DFT results

Calculations on monoclinic Tl2GeCl2F4 (C2/m) with HSE06 hybrid DFT yield a computed Eg (direct) of 5.17 eV, a computed fundamental gap including spin–orbit effects of 4.53 eV and a computed minimum direct band gap with spin-orbit coupling of 4.91 eV.

With r2SCAN meta-GGA, we obtain for hexagonal BaSrGa2Ge2 (P63/mmc) a nearest-neighbour bond length d(Ga–Ge) of 2.53 Å, a nearest-neighbour bond length d(Sr–Ga) of 3.23 Å and a nearest-neighbour bond length d(Ba–Ge) of 3.42 Å.

With r2SCAN+U, we obtain for ZnNiF4 (C2/c) an avg. Bader vol. (Zn) of 8.8 Å³, an avg. Bader vol. (Ni) of 8.9 Å³ and an avg. Bader vol. (F) of 12.1 Å³.

With r2SCAN meta-GGA, we obtain for LiGaSi2O6 clinopyroxene (C2/c) a bulk-to-shear modulus ratio of 1.86, a speed of longitudinal sound waves of 7.73 km/s, a transverse acoustic velocity of 4.33 km/s, a Debye sound velocity vD of 4.82 km/s, a Debye temperature (ΘD) of 662 K and a minimum lattice thermal conductivity of 1.9 W m-1 K-1.